With optB88-vdW//r2SCAN+rVV10, we obtain for the reaction MoCl5 → MoCl4* + Cl* at a full inhibitor layer of butylamine (bound by BuNH2 → C4H10N* + ½ H2; 6.1 per nm²), less one molecule per cell, on bare W(110) (1.48 nm² cell) (remark: not checked against measurements; other bonds change too; the inhibitors move aside, over an unknown barrier) a ΔE, separated reactants → adsorbed products of -2.92 eV. Calculations on the reaction Zr(NMe2)4 → ZrC8H24N4* (in which the surface's N-Si bond parts; Zr(NMe2)4 = tetrakis(dimethylamido)zirconium) on non-crystalline Si3N4 with 4.3 surface NH2 and 4.3 surface NH per square nanometer (in-plane cell area 1.16 nm²) with r2SCAN+rVV10 (remark: not checked against measurements; its edge-sharing tetrahedra may be unusually reactive; one patch of a glass that a learned potential made; other bonds change too; the slab has a lower form) yield a ΔE, separated reactants → adsorbed products, annealed surface of -2.03 eV. Calculations on the reaction Si-O + HBr → Si-Br + H-O of one molecule with one Si-O bond in porous organosilicate glass (SiCOH) with two methyl groups to three Si (modelled as Si27C18O45H54) (at one 1.62 Å bond picked as typical, with the attacked Si bonded to 4 O, and the leaving O to 2 Si at an angle of 141° to the bond) with r2SCAN+rVV10 (remark: this method missed its lab check on reaction energies; the glass is a bond-switching model) yield an energy of reaction from the separated gas molecule and glass, negative when energetically favored of 0.08 eV. With optB88-vdW//rev-vdW-DF2, we obtain for Al(CH3CH(CH2)CH3)2* + TaI5* → Al(CH3CH(CH2)CH3)2I* + TaI4* on the Al-terminated Al3Ta(110) surface (remark: the same calculation in rev-vdW-DF2 missed its lab check; close to its periodic image, so may depend on the cell's size; a lower minimum lies just before the saddle; the top lies below the separated reactants or products) a ΔE‡ from the separately adsorbed reactants of -0.18 eV. Calculations on Co(CH2CHCH2) on the Si-terminated (111) surface of CoSi2 with rev-vdW-DF2 (remark: this method missed its lab check) yield a formation energy w.r.t. Co(s) + CH4(g) + H2(g) of 1.66 eV. With r2SCAN on r2SCAN+rVV10 geometries, we obtain for a surface Ir atom (bonded to 9 Ir, and to C of the adsorbate; 1.2 Å below the adsorbate-free surface's top heavy atom; one of 2 alike) beside reacted dicobalt hexacarbonyl tert-butylacetylene (split into C10H10Co2O4 (on Ir), CO (on Ir and O) and CO2 (with O from the slab, with no bond to the surface)) on Ir(111)-(2×2) with 0.25 ML of O in fcc sites (at a coverage of 0.98/nm²) (remark: other products may be lower) an Ir Bader charge (ground state) of 0.05 e, a net Bader charge of the core-ionized iridium atom, core-hole charge included of -0.12 e and a spread of the Ir 4f7/2 initial-state shifts across like atoms (highest minus lowest) of 0.21 eV. Calculations on MoOF4 adsorbed on AlN(0001) with 0.75 ML NH2 + 0.25 ML NH3 on the surface Al atoms (in-plane cell area 1.00 nm²) with transition-state theory on rev-vdW-DF2//r2SCAN+rVV10 (remark: not checked against measurements; includes a surface proton's move; the polar slab has an unscreened field) yield an Arrhenius activation energy of molecular desorption at 250 °C of 0.80 eV, a base-10 logarithm of the rate constant for desorption of the intact molecule in s⁻¹ at 150 °C of 8.9, a base-10 logarithm of the rate constant for desorption of the intact molecule in s⁻¹ at 250 °C of 10.8, a base-10 logarithm of the rate constant for desorption of the intact molecule in s⁻¹ at 350 °C of 12.0 and a base-10 logarithm of the rate constant for desorption of the intact molecule in s⁻¹ at 450 °C of 12.9. With DFT (LDA), we obtain for perovskite-type SrTiO3 co-doped on the Ti sublattice with 1 Al and 1 Ta per 8 formula units (min-energy config. found, stress = 0, SG Pm, axes apc ≤ bpc ≤ cpc) (remark: the same calculation in r2SCAN+rVV10 missed its lab check; the cell is polar, so this may be a frozen ferroelectric's response; omits the quantum motion that keeps real SrTiO3 non-polar) a soft-mode frequency along the a axis of 84 cm⁻¹, a polar soft-mode frequency ωSM along b of 84 cm⁻¹, a wavenumber of the soft transverse optical phonon polarised along c of 100 cm⁻¹, a relative contribution of the soft mode to the lattice dielectric constant along a of 0.25, a proportion of the ionic dielectric response along b arising from the soft phonon of 0.46 and a relative contribution of the soft mode to the lattice dielectric constant along c of 0.70.